DFT results

a-InGaZnO (In:Ga:Zn = 1:1:2), H atom (neighbours Zn at 1.64 Å (which has 4 O), Zn at 1.79 Å (3 O); nearest O at 2.58 and 2.73 Å) at an O vacancy holding one H (charge -1; as H on metal; the missing O was bonded to 1 In and 3 Zn; nearest metals Zn at 1.7 Å, In at 1.8 Å, Zn at 2.2 Å, Zn at 2.5 Å and Zn at 3.5 Å)
functional: HSE06 on r2SCAN geometries
remark: such values missed their lab check, which had only other elements; a learned potential made the glass; it may ionize in a larger cell; metals trap two of the electrons, and in HSE06 such forms are almost never as stable as charge +1
quadrupole coupling C_Q of ²H: 0.072 MHz
field-gradient asymmetry η: 0.06

GaN(0001), with three F for every four top Ga atoms, after replacing 1.9 N per nm² by 3 F each, 1.05 nm² cell
functional: HSE06//r2SCAN+rVV10
remark: the polar slab has an unscreened field
shift of the vacuum level from the unmodified surface (against the potential deep in the slab): -0.17 eV

clean β-Si3N4(0001) slab, Ge atom (in GeH3; bonded to 3 H, and to N of the surface) of reacted GeH4 (split into GeH3 (on N and Si) and H (on Si)), areal coverage of 0.67 per square nanometer
functional: HSE06 ΔSCF on r2SCAN+rVV10 geometries
remark: its lab check passed, but had no case like this; the surface is metastable, as it has a lower form; a 3p hole stands in for the 3d one; other products may be lower
core-level Ge 3d5/2 binding energy (from the vacuum level of the adsorbate-free surface, calibrated to one measured line): 37.41 eV

GaMe3 adsorbed on bare Ge(111), with adatoms and rest atoms (2×2), undissociated, 0.60 molecules/nm²
functional: HSE06-D3//r2SCAN+rVV10
remark: the same calculation in r2SCAN+rVV10 missed its lab check; at best metastable, as a reacted form is lower in r2SCAN+rVV10
adsorption energy (negative if bound): -0.95 eV

a-InGaO (In:Ga = 2:1), O atom (bonded to 4 In; 2.63 Å from the defect) at an O vacancy (charge 0; the missing O was bonded to 4 In; nearest metals In at 1.6 Å, In at 2.2 Å, In at 2.2 Å, In at 2.6 Å and In at 3.6 Å)
functional: DFT (r2SCAN)
remark: not checked against measurements; a learned potential made the glass; with the core hole its sign may differ
initial-state O 1s binding-energy shift (relative to its element's mean in the defect-free film): 0.17 eV
initial-state O 1s binding-energy shift (relative to the same atom without the defect): 0.40 eV

EtSH adsorbed on α-cristobalite SiO2(101) with 4.9 OCH3 per nm², coverage 0.61 per nm², reacted: split into C3H8S (with CH3 from the surface, unbound) and H (on O), 1 S-H bond opened
functional: HSE06-D3//r2SCAN+rVV10
remark: not checked against measurements; other products may be lower
reactive adsorption energy from the gas (negative if exothermic): -1.13 eV

rutile germanium(IV) oxide (P42/mnm), Sb replacing Ge adjacent to a Ge vacancy defect (Sb_Ge–v_Ge), charge -2, spin 1/2, about C1 symmetry, nucleus: Ge with 6 O at 1.87 to 1.94 Å, 3.27 Å from the atom with the most spin
functional: DD-PBE0 on HSE06 geometries
quadrupole coupling eQVzz/h of ⁷³Ge: 17.8 MHz
net spin on the atom (in its Voronoi cell): -0.001 electrons

4H-SiC:V (P63mc, 1.56% of Si sites, [V] = 7.6×10²⁰ cm⁻³), uncharged dopants in a regular array, each on a quasi-cubic site next to 4 carbon atoms, r2SCAN lattice as before doping, mirror-only site symmetry, SOC ignored
functional: LAK on r2SCAN geometries
remark: not checked against measurements; another form is close in energy, and other methods may prefer it
shift of the valence band edge on doping (aligned at the host's cores): -0.050 eV
spectral weight kept by the valence band edge: 96 %
share of the valence band edge on V: 1.0 %
spin splitting of the valence band edge (minority minus majority): 0.003 eV
shift of the conduction band edge on doping (aligned at the host's cores): -0.041 eV
spectral weight kept by the conduction band edge: 65 %

HfSiO4 with an amorphous structure, reaction Si-O + NH3 → Si-NH2 + H-O of one molecule with one Si-O bond, lowest among the bonds of this kind examined
functional: r2SCAN+rVV10
remark: barely checked against measurements; a learned potential made the glass; probably about 0.2 eV too low, to judge by coupled cluster on molecules; the search is unsure in glasses with a metal; the attacked bond doesn't fully break
transition-state energy (relative to the free gas and the empty glass): -0.09 eV

WO2Cl2* → WOCl2* + O* over Si-terminated tetragonal WSi2(112) in the presence of 4.0 N(CH3)2 per nm², 1.24 nm² surface supercell
functional: rev-vdW-DF2
remark: the surface itself rearranges; the layer rearranges into a higher form than its reference, and a lower one may exist
W-O distance in the transition state (breaking bond): 2.99 Å
magnitude of the transition state's imaginary frequency (rigid slab): 49 cm-1
net Bader charge on the adsorbate in the transition state: -2.67 e
zero-point correction to the forward barrier: -0.03 eV

IrAl (Pm-3m), randomly distributed substitutional Ti on Al sites, c = 2.8/100 per lattice site, or 6% relative to Al sites only
functional: DFT (PBEsol)
density: 13.6 g/cm³
volume change from the perfect crystal with as many sites (uncertain by 0.5 points or more): 0.7 %

CoCp(CO)2 adsorbed on Si(111), with one Cl on each top Si atom, coverage 0.87 per nm², intact
functional: rev-vdW-DF2//r2SCAN+rVV10
remark: not checked against measurements
adsorption energy (negative if bound): -0.38 eV